Calculated properties

When a nitrogen–boron divacancy (v_N–v_B) in zincblende boron nitride (charge +1, spin 1/2, about Cs symmetry, nucleus: B with 4 N at 1.50 to 1.60 Å, 3.04 Å from the atom with the most spin, mean of 2 alike) is calculated with DD-PBE0 on HSE06 geometries, the isotropic ¹¹B hyperfine coupling a is -3.44 MHz, the axial ¹¹B hyperfine coupling b (A∥ = a + 2b) is 0.66 MHz, the quadrupole coupling eQVzz/h of ¹¹B is -0.99 MHz and the net spin on the atom (in its Voronoi cell) is -0.002 electrons.